Calculated properties

Formula	System	Method	Remark	Result
amorphous SiO2 with 4.1 OH per nm²	band of the twist of CH2 bonded to C and Si (mixed with the rock of CH3 bonded to C; the higher in wavenumber of 2 such; one mode per cell) at the reacting site after the step O-H* + Si(nPr)Cl3 → O-Si(nPr)Cl2* + HCl, 1.5 nm² cell	DFT (PBEsol)	not checked against measurements; one small patch, and a learned potential made the glass; the product may have lower forms; rough, from few k-points	total in-plane IR intensity per cell (both components added) 2.7 km/mol
otherwise H-covered Si(001)-2×1	band of the antisymmetric deformation of SiH3 bonded to Ge (mixed with the antisymmetric deformation of SiH3 bonded to Si; 2 modes per cell) at the reacting site after the step Si2H6(g) → SiH3* + SiH3* (at neighbouring atoms of two dimers in one row (bare Si and bare Ge)), 2.4 nm² cell	r2SCAN+rVV10	not checked against measurements; this method's intensities are noisy on Si and Ge, and weak ones by twofold or more; the product may have lower forms	infrared intensity I⊥ (per cell, field perpendicular to the surface plane) 0.6 km/mol